DFT results

Q: What does r²SCAN give for oxygen-vacancy–fluorine complex near the interface of an amorphous HfO2 film on amorphous InGaZn4O7 (5.4 angstroms inside the HfO2 (amorphous) from interface 1) (remark: one site in one model; the defect moves or rebonds away from this site; a lower structure may be missing; not checked against measurements)?
A: The binding energy of F relative to interstitial F at 4.1 Å into the amorphous HfO2, positive for bound, EF at the a-InGaZn4O7 VBM is -1.02 eV, the binding energy of F relative to interstitial F at 4.1 Å into the amorphous HfO2, positive for bound, EF at the a-InGaZn4O7 midgap is 0.12 eV and the F binding energy relative to interstitial F 4.1 Å into a-HfO2, positive if bound, EF at the CBM of a-InGaZn4O7 is 0.12 eV.